According to harmonic transition-state theory on r2SCAN+rVV10//rev-vdW-DF2, the reaction Al(EtCp)Cl* → Al(EtCp)* + Cl* on Al/Ni-terminated NiAl(110) (remark: the same calculation in rev-vdW-DF2 missed its lab check on barriers) has a log10 k_f(200 °C) in s⁻¹ of 11.4, a log10 k_f(300 °C) in s⁻¹ of 11.5, a log10 k_f(400 °C) in s⁻¹ of 11.7 and a log10 k_b (s⁻¹ per site, unit coverages) at 300 °C of 10.7.
At the harmonic transition-state theory on rev-vdW-DF2 level, the reaction Al(CH3)Cl* → Al(CH3)* + Cl* on Ru(0001) (remark: this method missed its lab check on barriers) shows a log10 k_f(200 °C) in s⁻¹ of 12.2, a log10 k_f(300 °C) in s⁻¹ of 12.2, a log10 k_f(400 °C) in s⁻¹ of 12.2 and a log10 k_b (s⁻¹ per site, unit coverages) at 300 °C of 8.6.
At the harmonic transition-state theory on RPBE//rev-vdW-DF2 level, OH_ads → H_ads + O_ads on the (111) surface of iridium shows a log10 k_f(200 °C) in s⁻¹ of 4.2, a log10 k_f(300 °C) in s⁻¹ of 5.8, a log10 k_f(400 °C) in s⁻¹ of 6.8 and a log10 k_b (s⁻¹ per site, unit coverages) at 300 °C of 3.2.
At the harmonic transition-state theory on r2SCAN+rVV10//rev-vdW-DF2 level, the reaction acac* + O* → CH3C(O)CHC(CH2)O* + OH* on Mo(321) (acac: acetylacetonate) (remark: the same calculation in rev-vdW-DF2 missed its lab check on barriers) shows a log10(k_f/s⁻¹) at 200 °C, per site at unit coverages of -0.5, a log10(k_f/s⁻¹) at 300 °C, per site at unit coverages of 1.9, a log10(k_f/s⁻¹) at 400 °C, per site at unit coverages of 3.6 and a log10 k_b (s⁻¹ per site, unit coverages) at 300 °C of 2.5.
At the harmonic transition-state theory on r2SCAN+rVV10//rev-vdW-DF2 level, AlClF2(ads) → AlF2(ads) + Cl(ads) on Al-terminated Al3Ti(110) (remark: the same calculation in rev-vdW-DF2 missed its lab check on barriers) shows a log10 k_f(200 °C) in s⁻¹ of 7.4, a log10 k_f(300 °C) in s⁻¹ of 8.4, a log10 k_f(400 °C) in s⁻¹ of 9.1, a log10 k_b (s⁻¹ per site, unit coverages) at 300 °C of 12.1 and a log10 of the reactive sticking coefficient at 300 °C of 0.0.
At the harmonic transition-state theory on RPBE//rev-vdW-DF2 level, the reaction HiPr-amd* → iPr-amd* + H* on Al-terminated θ-CuAl2(001) (HiPr-amd: N,N'-diisopropylacetamidine, iPr-amd: N,N'-diisopropylacetamidinate) shows a log10 k_f(200 °C) in s⁻¹ of 2.9, a log10 k_f(300 °C) in s⁻¹ of 4.8, a log10 k_f(400 °C) in s⁻¹ of 6.2, a log10 k_b (s⁻¹ per site, unit coverages) at 300 °C of -3.0 and a log10 of the reactive sticking coefficient at 300 °C of -16.5.
According to harmonic transition-state theory on rev-vdW-DF2, the reaction CHNH2* → NH2* + CH* on Ni/Si-terminated NiSi(111) (remark: this method missed its lab check on barriers) has a log10 k_f(200 °C) in s⁻¹ of 6.9, a log10 k_f(300 °C) in s⁻¹ of 8.1, a log10 k_f(400 °C) in s⁻¹ of 9.0 and a log10 k_b (s⁻¹ per site, unit coverages) at 300 °C of 1.0.
According to harmonic transition-state theory on r2SCAN+rVV10//rev-vdW-DF2, acac* → CH3C(O)CHC(CH2)O* + H* on the Rh(211) surface (acac: acetylacetonate) (remark: the same calculation in rev-vdW-DF2 missed its lab check on barriers; the slab's lower magnetic state isn't used) has a log10 k_f(200 °C) in s⁻¹ of 8.1, a log10 k_f(300 °C) in s⁻¹ of 8.8, a log10 k_f(400 °C) in s⁻¹ of 9.3 and a log10 k_b (s⁻¹ per site, unit coverages) at 300 °C of 5.9.